Calculated properties

[r2SCAN+rVV10] P-4m2 InGaP2(100) [zincblende (110)] on I-42d CuInSe2(110) (remark: not checked against measurements): valence band lineup (InGaP2 measured from CuInSe2) = -0.47 eV, conduction band lineup (InGaP2 measured from CuInSe2) = 0.90 eV